Within r2SCAN+rVV10, adsorbed CF₃ on hydroxylated alpha-Al₂O₃(0001), 15.3 bridging OH/nm² (molecular adsorbate, areal density 0.73 nm⁻²) is found to have a net Bader charge on the adsorbate of -0.04 e, a vacuum level shift on adsorption of 0.33 eV and a magnitude of the adsorbate's Hirshfeld spin moment of 0.92 μB.

Within HSE06 on r2SCAN geometries, a Zn atom (neighbours O at 1.95, 1.95, 2.13 and 2.28 Å; nearest metal Zn at 2.93 Å; 2.0 Å from the defect) at an O vacancy (charge +1; the missing O was bonded to 1 In, 1 Ga and 1 Zn; nearest metals In at 1.9 Å, Zn at 2.0 Å, Ga at 2.7 Å, Zn at 3.4 Å and Ga at 3.5 Å) in amorphous multicomponent oxide with In, Ga and Zn cations in a mole ratio of 1:2:1 (remark: not checked against measurements; a learned potential made the glass; it may ionize in a larger cell; the isotropic part lacks core polarization; this form is never the stable one in HSE06) is found to have an isotropic ⁶⁷Zn hyperfine coupling of 145 MHz, a principal ⁶⁷Zn hyperfine value (smallest in size) of 140 MHz, a principal ⁶⁷Zn hyperfine value (middle in size) of 141 MHz and a principal ⁶⁷Zn hyperfine value (largest in size) of 154 MHz.